a vacuum-separated ZrO2 (010) slab containing 5 cation planes and constructed from the antipolar orthorhombic structure (space group Pbca) (indices in the a, b, c = 10.1, 5.3, 5.1 Å setting, adsorbate-free) was studied in r²SCAN+rVV10 (remark: not checked against measurements), where its interlayer spacing between cation layers 1 and 2 (numbered from the surface, averaged over both faces) equals 2.522 Å and its interlayer spacing between cation layers 2 and 3 (numbered from the surface, averaged over both faces) equals 2.649 Å.

a free-standing (100) film of 6 cation layers cut from rutile (P42/mnm) SnO2 (bare) was studied in r²SCAN+rVV10 (remark: not checked against measurements), where its interlayer spacing between cation layers 1 and 2 (numbered from the surface, averaged over both faces) equals 2.404 Å, its interlayer spacing between cation layers 2 and 3 (numbered from the surface, averaged over both faces) equals 2.380 Å and its interlayer spacing between cation layers 3 and 4 (numbered from the surface, averaged over both faces) equals 2.382 Å.

a freestanding Hf0.5Zr0.5O2 membrane with (001) faces and 6 cation layers, derived from the polar oIII polymorph (Pca2_1) (alternating hafnium and zirconium planes, polar c axis, lattice relaxed in the film plane, areas taken as cut, both faces bare and named by the polarization as cut) was studied in r²SCAN+rVV10 (remark: not checked against measurements; the film left that phase as it relaxed, and what it became depends on the search), where its cation sublattice layer spacing L1–L2 (L1 at the positive face of the polarization P) equals 2.428 Å, its cation sublattice layer spacing L2–L3 (L1 at the positive face of the polarization P) equals 2.855 Å, its cation sublattice layer spacing L3–L4 (L1 at the positive face of the polarization P) equals 2.413 Å, its cation sublattice layer spacing L4–L5 (L1 at the positive face of the polarization P) equals 2.855 Å and its cation sublattice layer spacing L5–L6 (L1 at the positive face of the polarization P) equals 2.427 Å.

a free-standing (111) film of 5 cation layers cut from polar orthorhombic (Pca21) HfO2 (polar axis c, with 1 × (O replaced by N on the positive face and H⁺ added on the negative face) per 45 Å² cell) was studied in r²SCAN+rVV10 (remark: not checked against measurements), where its cation sublattice layer spacing L1–L2 (L1 at the positive face of the polarization P) equals 2.898 Å, its cation sublattice layer spacing L2–L3 (L1 at the positive face of the polarization P) equals 2.946 Å, its cation sublattice layer spacing L3–L4 (L1 at the positive face of the polarization P) equals 2.942 Å and its cation sublattice layer spacing L4–L5 (L1 at the positive face of the polarization P) equals 2.926 Å.

Within r²SCAN+rVV10, a free-standing (110) film of 10 cation layers cut from rock salt (Fm-3m) MgO (2×2 cell, with 1 H2O taken up on each face per 50 Å² cell) (remark: not checked against measurements) is found to have an interlayer spacing between cation layers 1 and 2 (numbered from the surface, averaged over both faces) of 1.354 Å, an interlayer spacing between cation layers 2 and 3 (numbered from the surface, averaged over both faces) of 1.540 Å, an interlayer spacing between cation layers 3 and 4 (numbered from the surface, averaged over both faces) of 1.458 Å, an interlayer spacing between cation layers 4 and 5 (numbered from the surface, averaged over both faces) of 1.490 Å and an interlayer spacing between cation layers 5 and 6 (numbered from the surface, averaged over both faces) of 1.473 Å.

Within r²SCAN+rVV10, a free-standing (001) film of 5 cation layers cut from β (C2/m) Ga2O3 (indexed on a 12.2 × 3.0 × 5.8 Å cell, bare) (remark: not checked against measurements) is found to have an interlayer spacing between cation layers 1 and 2 (numbered from the surface with the higher vacuum level) of 2.945 Å, an interlayer spacing between cation layers 2 and 3 (numbered from the surface with the higher vacuum level) of 2.677 Å, an interlayer spacing between cation layers 3 and 4 (numbered from the surface with the higher vacuum level) of 2.888 Å and an interlayer spacing between cation layers 4 and 5 (numbered from the surface with the higher vacuum level) of 2.996 Å.

a (110) slab in vacuum with 5 cation layers cleaved from bulk rock-salt ZnO (space group Fm-3m) (zero adsorbate coverage) was studied in r²SCAN+rVV10 (remark: not checked against measurements), where its interlayer spacing between cation layers 1 and 2 (numbered from the surface, averaged over both faces) equals 1.319 Å and its interlayer spacing between cation layers 2 and 3 (numbered from the surface, averaged over both faces) equals 1.582 Å.

Within r²SCAN+rVV10, a substrate-free TiO2 film (tetragonal rutile, P42/mnm) with (100) orientation and 3 layers of cations (zero adsorbate coverage) (remark: not checked against measurements) is found to have an interlayer spacing between cation layers 1 and 2 (numbered from the surface, averaged over both faces) of 2.248 Å.

an unsupported w-GaN(11-20) film (P6_3mc, 10 cation layers) (1 HF(ads) per side per cell, cell area 29 Å²) was studied in r²SCAN+rVV10 (remark: not checked against measurements), where its interlayer spacing between cation layers 1 and 2 (numbered from the surface, averaged over both faces) equals 1.478 Å, its interlayer spacing between cation layers 2 and 3 (numbered from the surface, averaged over both faces) equals 1.619 Å, its interlayer spacing between cation layers 3 and 4 (numbered from the surface, averaged over both faces) equals 1.583 Å, its interlayer spacing between cation layers 4 and 5 (numbered from the surface, averaged over both faces) equals 1.594 Å and its interlayer spacing between cation layers 5 and 6 (numbered from the surface, averaged over both faces) equals 1.590 Å.

Within r²SCAN+rVV10, a free-standing (001) film of 6 cation layers cut from θ (C2/m) Al2O3 (indexed on a 11.8 × 2.9 × 5.6 Å cell, 2×1 cell, with 3 HF taken up on each face per 34 Å² cell) (remark: not checked against measurements) is found to have an interlayer spacing between cation layers 1 and 2 (numbered from the surface, averaged over both faces) of 2.608 Å, an interlayer spacing between cation layers 2 and 3 (numbered from the surface, averaged over both faces) of 2.840 Å and an interlayer spacing between cation layers 3 and 4 (numbered from the surface, averaged over both faces) of 2.605 Å.